{"compound": "MgNi4O8", "space_group": "R3m", "method": "r²SCAN+U", "magnetic moment [μB/atom]": 0.00}
{"compound": "MgCuAs", "space_group": "Pnma", "method": "DFT (r2SCAN)", "formation energy [eV/atom]": -0.44}